First-principles data

monoclinic Sc2InN3 (scandium indium nitride) [C2/m] was studied in PET-OMAD-S (machine-learned potential), where its volume equals 12 Å³/atom. Au2Cu2InSn [I4mm] was studied in r²SCAN, where its theoretical band gap equals 0.0 eV. shirokshinite (Mg2NaKSi4O10F2) (-1.5% axial strain in the [100] direction) was studied in r²SCAN, where its static dielectric constant equals 6. trigonal LiRhS2 (lithium rhodium sulfide) [P-3m1] was studied in WC, where its volume equals 16 Å³/atom. monoclinic Cu2Ag3 intermetallic [C2/m] was studied in SOGGA, where its formation energy equals 0.1 eV/atom. monoclinic Li3H3I2ClBr3 [Cm] was studied in r²SCAN (remark: doubtful), where its hole mass (harmonic mean over directions) equals 2.716 m_e. tetragonal Zn5InGe (zinc indium germanide) [P4/mmm] was studied in HSE, where its density of states within about 0.2 eV of the Fermi level equals 0.238 states/eV per atom. orthorhombic Rb3InP2 (rubidium indium phosphide) [Ibam] was studied in HSE, where its theoretical smallest direct gap equals 1.267 eV. Within r²SCAN, monoclinic BaAuNaTeSe [P2] (-2.4% axial strain in the [010] direction) is found to have a static dielectric constant of 11. tetragonal Ti8Fe3Ni intermetallic [P422] was studied in HSE, where its formation energy equals 0.1 eV/atom. tetragonal TaBa2S2Se2 [I4/mmm] was studied in HSE, where its theoretical band gap equals 0.0 eV. Within BLYP, orthorhombic WRuAg2 intermetallic [Cmcm] (constrained to the WRuIr2 lattice) is found to have a density of states within about 0.2 eV of the Fermi level of 0.744 states/eV per atom. tetragonal MnCo3Ga4 intermetallic [P4/mmm] was studied in SCAN+rVV10, where its density of states within about 0.2 eV of the Fermi level equals 0.485 states/eV per atom, its spin polarisation near the Fermi level equals 10.04 % and its largest spin moment on one atom equals 3.108 μB. Within MS-B86bl, TaSi2C3 [I-4m2] is found to have a volume of 12 Å³/atom. Within DSH+SOC, rhombohedral Ba3Sb2O8 [R-3m] (constrained to the Ba3As2O8 lattice) is found to have a theoretical band gap of 6.4 eV. Within HSE, IrRhPt10 [C2/m] is found to have a formation energy of 0.0 eV/atom. Within r²SCAN, trigonal AlGa2N2As [P3m1] (constrained to the Ga2AlN2P lattice) is found to have a mean distance to the nearest neighbour of 2.004 Å and a mean distance from the As site to its 4 nearest neighbours of 2.301 Å. Within HSEsol, tetragonal MgPb2ZnSe4 (magnesium lead zinc selenide) [P-42m] is found to have a theoretical band gap of 0.9 eV. Within r²SCAN, CaCdYZn [P4mm] is found to have a volume of 25 Å³/atom. Within GGA-PBEsol, cubic TaIrGe (tantalum iridium germanide) [F-43m] (remark: without LO-TO splitting) is found to have a highest zone-center phonon of 210 cm-1. Within r2SCAN+D3(BJ), AsSeCl [P21/m] is found to have a lattice constant a of 6.162 Å, a lattice constant b of 3.723 Å, a lattice constant c of 6.438 Å, a density of 4.257 g/cm³, a mean distance to the nearest neighbour of 2.554 Å and a mean distance from Se to its 3 nearest neighbours of 2.556 Å. Within DSH, tetragonal LiTaN2 (lithium tantalum nitride) [I-42d] (constrained to the LiVN2 lattice) is found to have a theoretical smallest direct gap of 4.117 eV. rhombohedral BeZnSe2 (beryllium zinc selenide) [R-3m] was studied in r²SCAN, where its formation energy equals -0.4 eV/atom. Ba2Zn2OSe2F2 [I4/mmm] was studied in r²SCAN, where its density equals 5.911 g/cm³, its mean distance to the nearest neighbour equals 2.479 Å, its lattice constant a equals 4.201 Å, its lattice constant c equals 19.66 Å and its mean distance from the Zn site to its 2 nearest neighbours equals 2.100 Å. Within GGA-PBEsol, L12 Ni3Mn (+1% axial strain in the [110] direction) (remark: without LO-TO splitting) is found to have a highest zone-center phonon of 300 cm-1. ScTiFe4 [F-43m] was studied in AM05 (remark: doubtful), where its formation energy equals -0.3 eV/atom. Within r²SCAN, CsBaN3O6 [R3] (on the lattice of CsCaN3O6) is found to have a static dielectric constant of 6. monoclinic Ga3NSb2 [Cm] was studied in HSE, where its theoretical band gap equals 0.0 eV. monoclinic Rb2AcYS4 (rubidium actinium yttrium sulfide) [P2/m] was studied in GGA-PBEsol (remark: without LO-TO splitting), where its highest zone-center phonon equals 261 cm-1. Within GGA-PBEsol, triclinic GaIn2As2Sb [P1] is found to have a volume of 28 Å³/atom. LuSc2AlN4 [R3m] was studied in LAK, where its theoretical smallest direct gap equals 1.948 eV. TaGeSe2 [P-6m2] was studied in HSE, where its bulk modulus equals 70 GPa.